1. orthorhombic CoFe4NiPt2 [Amm2], +1.8% shear deformation between [001] and [010]: PET-OMat-S (machine-learned potential) E(ε) − E(0) 1.553 meV atom⁻¹, shear component of the stress tensor 2.314 GPa
2. SbScSe2Te, ultrathin sheet, biaxially strained in plane by +0.5%: TPSS E(ε) − E(0) 0.236 meV atom⁻¹, average in-plane stress (tensile positive) 0.428 N/m
3. rhombohedral AlAuNi2Sb2 [R3m], -1.2% (0001) biaxial strain: MACE-MPA-0 (machine-learned potential) E(ε) − E(0) 2.024 meV atom⁻¹, half-trace of the in-plane stress tensor (compression negative) -1.495 GPa
4. W3MoSe4Te4 [Pm], +1.2% shear strain between [001] and [010]: rVV10 E(ε) − E(0) 0.168 meV atom⁻¹, shear component of the stress tensor 0.170 GPa
5. orthorhombic scandium tantalate [Pnc2], -1.6% [001] uniaxial strain: DFT (PBE) E(ε) − E(0) 1.616 meV atom⁻¹, stress along the uniaxial loading direction (positive for tension) -2.650 GPa
6. monoclinic dicopper tin trisulfide, +2% (001) biaxial strain: DFT (LDA) E(ε) − E(0) 7.180 meV atom⁻¹, half-trace of the in-plane stress tensor (compression negative) 2.971 GPa
7. monoclinic CoGeNi3Si3 [Pm], +2.4% biaxial strain parallel to (001), zero out-of-plane strain: MACE-MPA-0 (machine-learned potential) E(ε) − E(0) 15.58 meV atom⁻¹, half-trace of the in-plane stress tensor (compression negative) 7.891 GPa
8. orthorhombic GeSi [Imm2], +2% biaxial strain parallel to (001), zero out-of-plane strain: Tersoff (force field) E(ε) − E(0) 10.74 meV atom⁻¹, half-trace of the in-plane stress tensor (compression negative) 3.886 GPa
9. tetragonal Al3As2P [I-4m2], +3.6% [001] uniaxial strain, lateral dimensions fixed: PET-OMat-S (machine-learned potential) E(ε) − E(0) 9.942 meV atom⁻¹, stress along the uniaxial loading direction (positive for tension) 3.874 GPa
10. tetragonal Ba3O9Ti2Zr [P4/mmm], +3% shear deformation between [100] and [001]: PET-OMat-S (machine-learned potential) E(ε) − E(0) 4.020 meV atom⁻¹, shear component of the stress tensor 3.107 GPa
11. trigonal MoS3SeW [P3m1], -3% (0001) biaxial strain: SevenNet-l3i5+D3(BJ) (machine-learned potential) E(ε) − E(0) 26.96 meV atom⁻¹, half-trace of the in-plane stress tensor (compression negative) -8.439 GPa
12. orthorhombic Ge3NiRu5Si3 [Imm2], +1.6% [010] uniaxial strain: PET-OMAD-S (machine-learned potential) E(ε) − E(0) 2.076 meV atom⁻¹, stress along the uniaxial loading direction (positive for tension) 3.184 GPa